Task: estimate the r²SCAN-D4//ωB97X-D3(BJ) result for the gas-phase dissociative electron attachment e⁻ + ZnMe(nPr) → ZnMe⁻ + nPr (remark: not checked against measurements).
Answer: thermochemical threshold energy at 0 K 1.96 eV

Task: estimate the DFT (r2SCAN) result for a vacancy of Hf next to a vacancy of O in HfSiO4 (I41/amd) (in its lowest form at each charge) (remark: the supercell may bias an open shell's anisotropy; not checked against measurements).
Answer: slope of the formation energy with tensile biaxial strain in the (001) plane (charge -3, Fermi level at the valence band top) -88 meV/%, slope of the formation energy with tensile strain under uniaxial stress along [100] (charge -3, Fermi level at the valence band top, minimum over orientations) -54 meV/% and slope of the formation energy with tensile strain under uniaxial stress along [100] (charge -3, Fermi level at the valence band top, maximum over orientations) -30 meV/%

Task: estimate the ωB97M-V//ωB97X-D3(BJ) result for the gas-phase ligand exchange MoO2(acac)2 + Si2H6 → MoH(O)2(acac) + CH3C(O)CHC(CH3)OSiH2SiH3 (acac: acetylacetonate) (remark: not checked against measurements).
Answer: reaction enthalpy at 298 K 75.2 kJ/mol, Gibbs energy of reaction at 100 °C and 1 bar 59.5 kJ/mol, Gibbs energy of reaction at 200 °C and 1 bar 55.5 kJ/mol, Gibbs energy of reaction at 300 °C and 1 bar 51.6 kJ/mol and Gibbs energy of reaction at 400 °C and 1 bar 47.7 kJ/mol

Task: estimate the harmonic transition-state theory on rev-vdW-DF2 result for the CH2CH2OH* + O* → CHCH2OH* + OH* step on the (0001) surface of Ru (remark: this method missed its lab check on barriers).
Answer: log10 of the forward rate constant in s⁻¹ (200 °C, per site at unit coverages) -0.5, log10 of the forward rate constant in s⁻¹ (300 °C, per site at unit coverages) 2.0, log10 of the forward rate constant in s⁻¹ (400 °C, per site at unit coverages) 3.7 and log10 of the backward rate constant in s⁻¹ (300 °C, per site at unit coverages) 5.0

Task: estimate the CCSD(T)//ωB97X-D3(BJ) result for the gas-phase dissociative ionization e⁻ + Si(SiMe3)F2 → SiF2⁺ + SiMe3 + 2 e⁻ (remark: not checked against measurements).
Answer: thermochemical threshold energy at 0 K 12.12 eV

Task: estimate the transition-state theory on r²SCAN+rVV10 (no better than guessing on published processes) result for the initial uptake of bis(cyclopentadienyl)cobalt after the inhibitor (dimethylamino)trimethylsilane (100 Pa; a layer with a one-molecule gap in each cell wherever it stays, which leaves SiOCH with none) on pristine Cu(111) against a methylated amorphous SiO2 model of SiOCH bearing 2.8 Si-CH3 and 1.4 OH groups per nm² (precursor at 10 Pa) (remark: this method missed its lab check on sticking probabilities; first steps on ideal surfaces, not a film's selectivity; one patch of a glass that a learned potential made; the slab may have a lower form; this approach missed its lab check on selectivity; uptake on Cu(111) may be too high).
Answer: log10 of the uptake rate on Cu(111) over that on SiOCH (150 °C) 7.7, log10 of the uptake rate on Cu(111) over that on SiOCH (250 °C) 6.0 and log10 of the uptake rate on Cu(111) over that on SiOCH (350 °C) 4.8

Task: estimate the HSE06+D3(BJ)//r²SCAN+rVV10 result for Mn_6/m-HfO2(-111) (clean surface) (lowest form found, unreacted with the surface) (remark: the same calculation in r2SCAN+rVV10 missed its lab check; rests on an intact structure that is metastable against reacting with the surface; the flat form isn't level).
Answer: binding energy per atom against isolated adatoms (positive if bound) 0.53 eV

Q: What does LAK on r²SCAN geometries give for an O atom (bonded to 3 In and 1 Ga; 2.35 Å from the defect) at an O vacancy (charge +2; the missing O was bonded to 3 In and 1 Ga; nearest metals In at 2.1 Å, Ga at 2.1 Å, In at 2.4 Å, In at 2.7 Å and Ga at 3.1 Å) in a-InGaO (In:Ga = 2:1) (remark: such values missed their lab check; a learned potential made the glass)?
A: The quadrupole coupling C_Q of ¹⁷O is -3.06 MHz.

Q: What does r²SCAN+rVV10 give for a freestanding anatase (I41/amd) TiO2 (101) slab with 4 cation layers (2×1 cell, with 1 NH3 taken up on each face per 39 Å² cell) (remark: the same calculation in HSE06 missed its lab check; sensitive to the arrangement of H; the k-mesh can miss a band edge)?
A: The ionisation energy (from the bulk band edge, face with the higher vacuum level) is 5.78 eV and the ionisation energy (from the bulk band edge, face with the lower vacuum level) is 5.75 eV.

Task: estimate the r²SCAN + SOC result for δ-yttrium dihydride (r2SCAN structure).
Answer: ballistic conductance per area (across the (001) plane) 0.457 ×10¹⁵ S/m², ballistic conductance per area (across the (110) plane) 0.493 ×10¹⁵ S/m² and ballistic conductance per area (across the (111) plane) 0.524 ×10¹⁵ S/m²

Task: estimate the CCSD(T)//ωB97X-D3(BJ) result for the gas-phase dissociative electron attachment e⁻ + InCl(OH)2 → InCl(OH) + OH⁻ (remark: not checked against measurements).
Answer: thermochemical threshold energy at 0 K 1.81 eV

Q: What does DFT (PBEsol) give for diffusion of the Ni self-interstitial along the Σ9 (221)[1-10] symmetric tilt grain boundary in CsCl-type NiAl (remark: not checked against measurements; a path might leave an antisite behind; may depend on the cell's width)?
A: The migration barrier (along [11-4]) is 2.73 eV, the migration barrier in the easiest direction minus the bulk's is 1.39 eV and the migration barrier in the easiest direction minus the bulk's, plus the segregation energy is -2.50 eV.

Q: What does HSE06 on r²SCAN geometries give for a single In interstitial in amorphous sp² BN (charge +1, mean over cells) (remark: not checked against measurements; the glass is a bond-switching model)?
A: The barrier to migrate 10 Å from its lowest site is 3.80 eV.

Q: What does r²SCAN+rVV10 give for a 5-layer stack of WSe2 in AbA BaB CbC BcB CbC stacking (sites lettered from the bottom, anions in capitals) (remark: not checked against measurements)?
A: The valence band maximum relative to the vacuum above (at Γ) is -5.050 eV, the share of the valence band maximum on layer 1 from the bottom is 10 %, the share of the valence band maximum on layer 2 from the bottom is 37 %, the share of the valence band maximum on layer 3 from the bottom is 34 %, the share of the valence band maximum on layer 4 from the bottom is 16 % and the share of the valence band maximum on layer 5 from the bottom is 3 %.

Q: What does PBE0-D3(BJ) give for the gas-phase reaction YPhCl2 → YCl2 + Ph (remark: not checked against measurements)?
A: The bond dissociation enthalpy at 298 K is 322.7 kJ/mol and the reaction entropy at 298 K and 1 bar is 163 J/(mol K).

Task: estimate the r²SCAN+rVV10//rev-vdW-DF2 result for the reaction WO2(C2H4)Cl* → WO2Cl* + C2H4* on W(110) (remark: this method puts whole depositions too far uphill).
Answer: reaction energy (each species adsorbed separately) -0.32 eV

Task: estimate the hybrid DFT (HSE06) result for C_O in α-alumina (charge -1, spin 1/2, about C2 symmetry, nucleus: Al with 5 O at 1.87 to 2.10 Å and 1 C at 1.96 Å, 1.96 Å from the atom with the most spin, mean of 2 alike) (remark: the isotropic part lacks core polarization).
Answer: isotropic ²⁷Al hyperfine coupling a 58.1 MHz and axial ²⁷Al hyperfine coupling b (A∥ = a + 2b) 6.45 MHz

Task: estimate the rev-vdW-DF2 result for BHN(C(CH3)(NCH3))(CH3)(ads) on Cu(111) (remark: this method missed its lab check).
Answer: formation energy (against BH3(g), NH3(g), CH4(g) and H2(g)) 2.55 eV

Q: What does rev-vdW-DF2 give for CH2C(O)CHC(CH)O(ads) on Mo(321)?
A: The shortest bond from adsorbate C to surface Mo is 2.12 Å, the shortest bond from adsorbate H to surface Mo is 1.97 Å, the shortest bond from adsorbate O to surface Mo is 2.01 Å, the C-H bond length within the adsorbate is 1.17 Å, the longest C-C bond length within the adsorbate is 1.46 Å and the longest C-O bond length within the adsorbate is 1.39 Å.

Task: estimate the HISS result for an O vacancy with added H near the interface of amorphous SiO2 on amorphous InGaZnO4 (3.3 Å into the amorphous InGaZnO4 from interface 1) (remark: one site in one model; includes a wider rearrangement of the stack; a lower structure may be missing; the passivant doesn't stay bonded at the defect; its depth differs with its charge; not checked against measurements).
Answer: binding energy (positive if bound) relative to a free H atom (Fermi level at the VBM of amorphous InGaZnO4) 5.69 eV and binding energy (positive if bound) relative to a free H atom (Fermi level at mid-gap of amorphous InGaZnO4) 3.92 eV

Q: What does PBEsol on HSE06 geometries give for Al_i in wurtzite aluminum nitride (charge 0, spin 1/2, about Cs symmetry, nucleus: Al with 4 N at 1.89 to 2.12 Å and 1 Al at 2.48 Å, 3.0 Å from the atom with the most spin, mean of 2 alike)?
A: The quadrupole coupling eQVzz/h of ²⁷Al is 11.9 MHz and the net spin on the atom (in its Voronoi cell) is 0.067 electrons.

Task: estimate the ωB97M(2) with measured sublimation enthalpies result for the process that consumes PtF6(g) and 3 H2(g) and evolves 6 HF(g) per atom of solid platinum deposited (remark: the same calculation in ωB97M-V missed its lab check).
Answer: reaction enthalpy at 298 K -10.77 eV

Task: estimate the PBEsol on r²SCAN+rVV10 geometries result for a rutile TiO2 supercell (16 formula units) with 1 N and 1 F substituting for O atoms (lowest arrangement found, stress-free, space group Fmm2, the ideal rutile cell's axes a ≤ b) (remark: this method missed its lab check).
Answer: optical permittivity along a 7.25, optical permittivity along b 7.25 and optical permittivity along c 8.61

Q: What does r²SCAN + a Boltzmann size-effect model give for CuBe2 (Fd-3m) ((111) top surface, current in that plane and perpendicular to [10-1], single crystal with fully diffuse surfaces) (remark: not checked against measurements; its bulk resistivity comes from a calculation that missed its lab check)?
A: The square-wire resistivity at 295 K (5 nm wide) is 29.2 μΩ cm, the square-wire resistivity at 295 K (10 nm wide) is 17.2 μΩ cm and the square-wire resistivity at 295 K (20 nm wide) is 11.0 μΩ cm.

Q: What does a collision-limit estimate on ωB97M-V//PBE0-D3(BJ) give for the gas-phase reaction Fe(PF3)3 → Fe(PF3)2 + PF3 (remark: not checked against measurements)?
A: The log10 of an upper bound on the high-pressure rate constant in s⁻¹ (200 °C) is 3.6, the log10 of an upper bound on the high-pressure rate constant in s⁻¹ (300 °C) is 6.4 and the log10 of an upper bound on the high-pressure rate constant in s⁻¹ (400 °C) is 8.3.

Q: What does r²SCAN + a Boltzmann size-effect model give for NaTl-type lithium aluminide ((110) top surface, current along [1-10], single crystal with fully diffuse surfaces) (remark: not checked against measurements; its bulk resistivity comes from a calculation that missed its lab check)?
A: The thin-film resistivity at 295 K (5 nm thick) is 77.4 μΩ cm, the thin-film resistivity at 295 K (10 nm thick) is 58.8 μΩ cm and the thin-film resistivity at 295 K (20 nm thick) is 48.7 μΩ cm.

Task: estimate the optB88-vdW//rev-vdW-DF2 result for CH3C(C)CH3(ads) on Ir(111) (remark: the same calculation in rev-vdW-DF2 missed its lab check).
Answer: formation energy (against CH4(g) and H2(g)) 2.23 eV

Q: What does ωB97M-V//ωB97X-D3(BJ) give for the gas-phase dissociation SnMeBr2⁻ → SnMeBr⁻ + Br (remark: not checked against measurements)?
A: The dissociation energy at 0 K is 3.85 eV.

Task: estimate the r²SCAN with HSE06 band edges result for Y_Al in Al7BN8 (Cm) (an ordered alloy, on the 4b site with 4 N neighbours at a mean 1.90 Å, in the growth that favours it most, with chemical potentials relative to the elements of -1.6 eV for Y and -0.94 eV for Al) (remark: the host itself is unstable; the chemical potentials are unsure; not converged with the cell's size; not checked against measurements).
Answer: formation energy with Fermi level at valence band top (charge +3) -0.99 eV, formation energy with Fermi level at valence band top (charge +2) -0.34 eV, formation energy with Fermi level at valence band top (charge +1) 0.91 eV, formation energy with Fermi level at valence band top (charge 0) 2.11 eV, formation energy with Fermi level at valence band top (charge -1) 6.68 eV and formation energy with Fermi level at valence band top (charge -2) 11.32 eV

Q: What does a collision-limit estimate on r²SCAN-D4//PBE0-D3(BJ) give for the gas-phase reaction Ta(NEt)I3 → Ta(NEt)I2 + I (remark: not checked against measurements)?
A: The log10 of an upper bound on the high-pressure rate constant in s⁻¹ (200 °C) is -18.7, the log10 of an upper bound on the high-pressure rate constant in s⁻¹ (300 °C) is -12.3 and the log10 of an upper bound on the high-pressure rate constant in s⁻¹ (400 °C) is -7.8.

Q: What does HSE06-D3(BJ)//r²SCAN+rVV10 give for the etch reaction ZnO(s) + 2 Hhfac(g) → Zn(hfac)2(g) + H2O(g) of solid ZnO (P63mc) (remark: only r2SCAN+rVV10 has a lab check's verdict; a structure isn't fully relaxed)?
A: The overall reaction energy per atom removed is 0.13 eV.

Task: estimate the ωB97M(2)//PBE0-D3(BJ) result for the gas-phase reaction XeF2 → XeF + F (remark: not checked against measurements).
Answer: bond dissociation enthalpy at 298 K 238.4 kJ/mol